a-InGaZnO4 (low density, 5.24 g/cc), O atom (neighbours Ga at 1.81 Å (which has 4 O), In at 2.06 Å (5 O), In at 2.11 Å (6 O); 2.13 Å from the defect) at an O vacancy (charge +2; the missing O was bonded to 1 In, 1 Ga and 1 Zn; nearest metals Ga at 2.4 Å, In at 2.5 Å, Zn at 2.6 Å, Ga at 2.8 Å and Zn at 3.3 Å)
functional: r2SCAN
remark: not checked against measurements; a learned potential made the glass; without the cell's charged background, about 0.2 eV higher per unit of positive charge; with the core hole its sign may differ
O 1s binding energy shift in the initial-state approximation, relative to the O mean in the pristine film: 0.57 eV
initial-state O 1s core-level shift (CLS) from the same atom's binding energy in the pristine structure: 0.47 eV

amorphous GaZnO_x (Ga/Zn = 1/1), O atom (bonded to 3 Ga; 2.75 Å from the defect) at interstitial H (charge -1; as a hydroxyl; nearest metals Zn at 2.5 Å, Ga at 2.6 Å, Ga at 2.6 Å, Zn at 2.7 Å and Zn at 2.9 Å)
functional: r2SCAN
remark: not checked against measurements; a learned potential made the glass; metals trap two of the electrons; without the cell's charged background, about 0.2 eV higher per unit of positive charge; with the core hole its sign may differ
O 1s binding energy shift in the initial-state approximation, relative to the O mean in the pristine film: -0.11 eV
initial-state O 1s core-level shift (CLS) from the same atom's binding energy in the pristine structure: -0.26 eV

amorphous In-Ga-Zn-O (In:Ga:Zn = 5:1:6), O atom (bonded to 1 In and 3 Zn; to 1 In and 2 Zn without the defect; 3.93 Å from the defect) at interstitial H (charge +1; as a hydroxyl; nearest metals Zn at 2.2 Å, In at 2.5 Å, Zn at 2.5 Å, In at 2.5 Å and In at 2.6 Å)
functional: r2SCAN
remark: not checked against measurements; a learned potential made the glass; without the cell's charged background, about 0.2 eV higher per unit of positive charge; with the core hole its sign may differ
O 1s binding energy shift in the initial-state approximation, relative to the O mean in the pristine film: -0.09 eV
initial-state O 1s core-level shift (CLS) from the same atom's binding energy in the pristine structure: 0.33 eV

amorphous Ga2O3, O atom (bonded to 3 Ga; 2.84 Å from the defect) at interstitial H (charge -1; as a hydroxyl; nearest metals Ga at 2.4 Å, Ga at 2.6 Å, Ga at 2.6 Å, Ga at 2.7 Å and Ga at 2.8 Å)
functional: r2SCAN
remark: not checked against measurements; a learned potential made the glass; metals trap two of the electrons; includes a lasting rearrangement of the glass; without the cell's charged background, about 0.2 eV higher per unit of positive charge; with the core hole its sign may differ
O 1s binding energy shift in the initial-state approximation, relative to the O mean in the pristine film: 0.30 eV
initial-state O 1s core-level shift (CLS) from the same atom's binding energy in the pristine structure: 0.20 eV

amorphous In-Ga-Zn-O (In:Ga:Zn = 1:3:6), O atom (bonded to 2 In and 1 Ga; 3.10 Å from the defect) at an O vacancy holding two H (charge +2; as one H on metal and a hydroxyl; the missing O was bonded to 2 Ga and 1 Zn; nearest metals Ga at 1.8 Å, Ga at 1.9 Å, Zn at 2.6 Å, Zn at 3.2 Å and Ga at 3.4 Å)
functional: r2SCAN
remark: not checked against measurements; a learned potential made the glass; without the cell's charged background, about 0.2 eV higher per unit of positive charge; with the core hole its sign may differ
O 1s binding energy shift in the initial-state approximation, relative to the O mean in the pristine film: -0.36 eV
initial-state O 1s core-level shift (CLS) from the same atom's binding energy in the pristine structure: 0.15 eV

amorphous InGaO_x (In/Ga = 1/5), O atom (bonded to 2 Ga; 2.91 Å from the defect) at an O vacancy holding one H (charge -1; as H on metal; the missing O was bonded to 1 In and 2 Ga; nearest metals Ga at 1.4 Å, Ga at 1.6 Å, In at 2.4 Å, Ga at 2.8 Å and Ga at 3.4 Å)
functional: r2SCAN
remark: not checked against measurements; a learned potential made the glass; metals trap two of the electrons, and in HSE06 such forms are almost never as stable as charge +1; without the cell's charged background, about 0.2 eV higher per unit of positive charge; with the core hole its sign may differ
O 1s binding energy shift in the initial-state approximation, relative to the O mean in the pristine film: -1.67 eV
initial-state O 1s core-level shift (CLS) from the same atom's binding energy in the pristine structure: -0.17 eV

amorphous In-Ga oxide (In:Ga = 2:1), O atom (bonded to 3 In and 1 Ga; 2.99 Å from the defect) at an O vacancy holding one H (charge +1; as H on metal; the missing O was bonded to 2 In and 2 Ga; nearest metals Ga at 1.8 Å, In at 2.2 Å, Ga at 2.3 Å, In at 2.4 Å and Ga at 3.4 Å)
functional: r2SCAN
remark: not checked against measurements; a learned potential made the glass; the structure isn't a minimum in HSE06; without the cell's charged background, about 0.2 eV higher per unit of positive charge; with the core hole its sign may differ
O 1s binding energy shift in the initial-state approximation, relative to the O mean in the pristine film: 0.06 eV
initial-state O 1s core-level shift (CLS) from the same atom's binding energy in the pristine structure: 0.03 eV

amorphous GaZnO_x (Ga/Zn = 1/5), O atom (bonded to 1 Ga and 3 Zn; 3.33 Å from the defect) at interstitial H (charge +1; as a hydroxyl; nearest metals Ga at 2.5 Å, Zn at 2.6 Å, Zn at 2.9 Å, Zn at 2.9 Å and Zn at 3.0 Å)
functional: r2SCAN
remark: not checked against measurements; a learned potential made the glass; without the cell's charged background, about 0.2 eV higher per unit of positive charge; with the core hole its sign may differ
O 1s binding energy shift in the initial-state approximation, relative to the O mean in the pristine film: 0.36 eV
initial-state O 1s core-level shift (CLS) from the same atom's binding energy in the pristine structure: -0.06 eV

amorphous In-Zn oxide (In:Zn = 2:1), O atom (bonded to 2 In and 1 Zn; 3.33 Å from the defect) at an O vacancy (charge +2; the missing O was bonded to 2 In and 2 Zn; nearest metals Zn at 2.0 Å, In at 2.2 Å, Zn at 2.3 Å, In at 2.4 Å and In at 3.6 Å)
functional: r2SCAN
remark: not checked against measurements; a learned potential made the glass; includes a lasting rearrangement of the glass; without the cell's charged background, about 0.2 eV higher per unit of positive charge; with the core hole its sign may differ
O 1s binding energy shift in the initial-state approximation, relative to the O mean in the pristine film: -0.20 eV
initial-state O 1s core-level shift (CLS) from the same atom's binding energy in the pristine structure: 0.03 eV

amorphous In-Ga-Zn-O (In:Ga:Zn = 2:1:3), O atom (bonded to 1 In and 4 Zn; 3.89 Å from the defect) at an O vacancy (charge 0; the missing O was bonded to 2 In and 2 Zn; nearest metals Zn at 1.4 Å, In at 1.8 Å, Zn at 1.9 Å, In at 2.5 Å and In at 3.5 Å)
functional: r2SCAN
remark: not checked against measurements; a learned potential made the glass; with the core hole its sign may differ
O 1s binding energy shift in the initial-state approximation, relative to the O mean in the pristine film: 0.69 eV
initial-state O 1s core-level shift (CLS) from the same atom's binding energy in the pristine structure: -0.08 eV

amorphous GaZnO_x (Ga/Zn = 2/1), O atom (bonded to 3 Ga; 3.43 Å from the defect) at an O vacancy (charge +2; the missing O was bonded to 3 Ga; nearest metals Ga at 2.5 Å, Ga at 3.3 Å, Zn at 3.3 Å, Zn at 3.4 Å and Ga at 3.5 Å)
functional: r2SCAN
remark: not checked against measurements; a learned potential made the glass; includes a lasting rearrangement of the glass; without the cell's charged background, about 0.2 eV higher per unit of positive charge; with the core hole its sign may differ
O 1s binding energy shift in the initial-state approximation, relative to the O mean in the pristine film: 0.81 eV
initial-state O 1s core-level shift (CLS) from the same atom's binding energy in the pristine structure: 0.42 eV

amorphous In-Ga-Zn-O (In:Ga:Zn = 1:1:2), O atom (bonded to 1 In, 1 Ga and 1 Zn; 3.40 Å from the defect) at an O vacancy (charge +2; the missing O was bonded to 2 In, 1 Ga and 1 Zn; nearest metals In at 2.3 Å, Zn at 2.5 Å, Ga at 2.8 Å, In at 2.8 Å and Ga at 3.0 Å)
functional: r2SCAN
remark: not checked against measurements; a learned potential made the glass; without the cell's charged background, about 0.2 eV higher per unit of positive charge; with the core hole its sign may differ
O 1s binding energy shift in the initial-state approximation, relative to the O mean in the pristine film: 0.01 eV
initial-state O 1s core-level shift (CLS) from the same atom's binding energy in the pristine structure: 0.07 eV

amorphous In-Ga-Zn oxide (In:Ga:Zn = 2:3:1), O atom (bonded to 1 In and 2 Ga; 2.45 Å from the defect) at an O vacancy with one H 3.9 Å away (charge -1; as H on metal; the missing O was bonded to 1 In, 2 Ga and 1 Zn; the metals nearest to the vacant site are Zn at 1.5 Å, Ga at 1.8 Å, Ga at 2.1 Å, Zn at 2.6 Å and In at 3.6 Å)
functional: r2SCAN
remark: not checked against measurements; a learned potential made the glass; metals trap two of the electrons, and in HSE06 such forms are almost never as stable as charge +1; without the cell's charged background, about 0.2 eV higher per unit of positive charge; with the core hole its sign may differ
O 1s binding energy shift in the initial-state approximation, relative to the O mean in the pristine film: -0.04 eV
initial-state O 1s core-level shift (CLS) from the same atom's binding energy in the pristine structure: 0.43 eV

amorphous In-Zn oxide (In:Zn = 1:2), O atom (bonded to 3 In and 1 Zn; 3.86 Å from the defect) at interstitial H (charge -1; as H on metal; nearest metals Zn at 1.9 Å, In at 1.9 Å, Zn at 1.9 Å, Zn at 3.2 Å and Zn at 3.2 Å)
functional: r2SCAN
remark: not checked against measurements; a learned potential made the glass; usually not the lowest form at this charge; includes a lasting rearrangement of the glass; without the cell's charged background, about 0.2 eV higher per unit of positive charge; with the core hole its sign may differ
O 1s binding energy shift in the initial-state approximation, relative to the O mean in the pristine film: -0.23 eV
initial-state O 1s core-level shift (CLS) from the same atom's binding energy in the pristine structure: -0.07 eV

amorphous GaZnO_x (Ga/Zn = 5/1), O atom (bonded to 3 Ga; 3.30 Å from the defect) at an O vacancy (charge +2; the missing O was bonded to 3 Ga; nearest metals Ga at 1.8 Å, Ga at 2.0 Å, Ga at 2.4 Å, Ga at 3.2 Å and Ga at 3.2 Å)
functional: r2SCAN
remark: not checked against measurements; a learned potential made the glass; without the cell's charged background, about 0.2 eV higher per unit of positive charge; with the core hole its sign may differ
O 1s binding energy shift in the initial-state approximation, relative to the O mean in the pristine film: 0.73 eV
initial-state O 1s core-level shift (CLS) from the same atom's binding energy in the pristine structure: -0.08 eV

amorphous InZnO_x (In/Zn = 1/3), O atom (bonded to 1 In and 3 Zn; 3.03 Å from the defect) at interstitial H (charge +1; as a hydroxyl; nearest metals Zn at 2.4 Å, In at 2.5 Å, Zn at 2.5 Å, In at 2.6 Å and Zn at 3.0 Å)
functional: r2SCAN
remark: not checked against measurements; a learned potential made the glass; without the cell's charged background, about 0.2 eV higher per unit of positive charge; with the core hole its sign may differ
O 1s binding energy shift in the initial-state approximation, relative to the O mean in the pristine film: 0.19 eV
initial-state O 1s core-level shift (CLS) from the same atom's binding energy in the pristine structure: 0.09 eV

amorphous In-Ga-Zn-O (In:Ga:Zn = 1:4:1), O atom (bonded to 3 Ga; 3.82 Å from the defect) at an O vacancy (charge 0; the missing O was bonded to 1 In and 2 Ga; nearest metals Ga at 1.3 Å, In at 1.9 Å, Ga at 2.0 Å, Zn at 3.3 Å and Ga at 3.4 Å)
functional: r2SCAN
remark: not checked against measurements; a learned potential made the glass; with the core hole its sign may differ
O 1s binding energy shift in the initial-state approximation, relative to the O mean in the pristine film: -0.49 eV
initial-state O 1s core-level shift (CLS) from the same atom's binding energy in the pristine structure: 0.27 eV

amorphous In-Ga-Zn oxide (In:Ga:Zn = 10:1:1), O atom (of a hydroxyl; neighbours In at 2.19 Å (which has 6 O), In at 2.20 Å (4 O); H at 0.992 Å; 0.99 Å from the defect) at interstitial H (charge -1; as a hydroxyl; nearest metals In at 2.7 Å, In at 2.8 Å, In at 2.8 Å, In at 3.0 Å and In at 3.0 Å)
functional: r2SCAN
remark: not checked against measurements; a learned potential made the glass; metals trap two of the electrons, and in HSE06 such forms are almost never as stable as charge +1; includes a lasting rearrangement of the glass; without the cell's charged background, about 0.2 eV higher per unit of positive charge; with the core hole its sign may differ
O 1s binding energy shift in the initial-state approximation, relative to the O mean in the pristine film: -0.07 eV
initial-state O 1s core-level shift (CLS) from the same atom's binding energy in the pristine structure: -0.72 eV

amorphous In-Ga-Zn-O (In:Ga:Zn = 4:1:1), O atom (bonded to 2 Ga and 1 Zn; 4.00 Å from the defect) at an O vacancy (charge 0; the missing O was bonded to 2 In, 1 Ga and 1 Zn; nearest metals Zn at 1.7 Å, Ga at 1.7 Å, In at 2.4 Å, In at 2.4 Å and Ga at 3.3 Å)
functional: r2SCAN
remark: not checked against measurements; a learned potential made the glass; with the core hole its sign may differ
O 1s binding energy shift in the initial-state approximation, relative to the O mean in the pristine film: 0.33 eV
initial-state O 1s core-level shift (CLS) from the same atom's binding energy in the pristine structure: -0.01 eV

amorphous InGaO_x (In/Ga = 1/2), O atom (bonded to 3 In and 1 Ga; 2.97 Å from the defect) at an O vacancy holding one H (charge -1; as H on metal; the missing O was bonded to 2 Ga; nearest metals Ga at 1.4 Å, Ga at 1.7 Å, Ga at 2.6 Å, In at 2.9 Å and In at 3.5 Å)
functional: r2SCAN
remark: not checked against measurements; a learned potential made the glass; metals trap two of the electrons, and in HSE06 such forms are almost never as stable as charge +1; without the cell's charged background, about 0.2 eV higher per unit of positive charge; with the core hole its sign may differ
O 1s binding energy shift in the initial-state approximation, relative to the O mean in the pristine film: -0.28 eV
initial-state O 1s core-level shift (CLS) from the same atom's binding energy in the pristine structure: -0.13 eV

amorphous In-Ga-Zn oxide (In:Ga:Zn = 1:2:1), O atom (bonded to 2 In, 1 Ga and 1 Zn; 2.66 Å from the defect) at an O vacancy (charge +2; the missing O was bonded to 1 In and 2 Ga; nearest metals In at 2.4 Å, Ga at 2.4 Å, Zn at 2.7 Å, Zn at 2.8 Å and Zn at 3.0 Å)
functional: r2SCAN
remark: not checked against measurements; a learned potential made the glass; without the cell's charged background, about 0.2 eV higher per unit of positive charge; with the core hole its sign may differ
O 1s binding energy shift in the initial-state approximation, relative to the O mean in the pristine film: -0.09 eV
initial-state O 1s core-level shift (CLS) from the same atom's binding energy in the pristine structure: 0.16 eV

amorphous In-Ga-Zn-O (In:Ga:Zn = 3:2:1), O atom (bonded to 2 In and 1 Ga; 2.57 Å from the defect) at an O vacancy with one H 2.4 Å away (charge -1; as H on metal; the missing O was bonded to 1 In, 1 Ga and 2 Zn; the metals nearest to the vacant site are In at 1.7 Å, In at 1.9 Å, Ga at 2.5 Å, In at 2.5 Å and In at 3.4 Å)
functional: r2SCAN
remark: not checked against measurements; a learned potential made the glass; it may ionize in a larger cell; metals trap two of the electrons, and in HSE06 such forms are almost never as stable as charge +1; without the cell's charged background, about 0.2 eV higher per unit of positive charge; with the core hole its sign may differ
O 1s binding energy shift in the initial-state approximation, relative to the O mean in the pristine film: 0.01 eV
initial-state O 1s core-level shift (CLS) from the same atom's binding energy in the pristine structure: 0.06 eV

amorphous In-Ga-Zn-O (In:Ga:Zn = 3:1:1), O atom (bonded to 1 In, 1 Ga and 1 Zn; 3.11 Å from the defect) at an O vacancy holding one H (charge -1; as H on metal; the missing O was bonded to 2 In and 2 Zn; nearest metals Zn at 1.7 Å, Zn at 1.9 Å, In at 2.4 Å, Zn at 2.5 Å and Ga at 3.2 Å)
functional: r2SCAN
remark: not checked against measurements; a learned potential made the glass; it may ionize in a larger cell; metals trap two of the electrons, and in HSE06 such forms are almost never as stable as charge +1; includes a lasting rearrangement of the glass; without the cell's charged background, about 0.2 eV higher per unit of positive charge; with the core hole its sign may differ
O 1s binding energy shift in the initial-state approximation, relative to the O mean in the pristine film: 0.00 eV
initial-state O 1s core-level shift (CLS) from the same atom's binding energy in the pristine structure: 0.20 eV

amorphous In-Ga-Zn-O (In:Ga:Zn = 2:1:2), O atom (of a hydroxyl; neighbours In at 2.12 Å (which has 6 O), In at 2.17 Å (5 O); H at 0.970 Å; 0.97 Å from the defect) at interstitial H (charge -1; as a hydroxyl; nearest metals In at 2.6 Å, In at 2.6 Å, Zn at 2.8 Å, In at 2.9 Å and Zn at 3.1 Å)
functional: r2SCAN
remark: not checked against measurements; a learned potential made the glass; it may ionize in a larger cell; metals trap two of the electrons, and in HSE06 such forms are almost never as stable as charge +1; without the cell's charged background, about 0.2 eV higher per unit of positive charge; with the core hole its sign may differ
O 1s binding energy shift in the initial-state approximation, relative to the O mean in the pristine film: 0.65 eV
initial-state O 1s core-level shift (CLS) from the same atom's binding energy in the pristine structure: 0.97 eV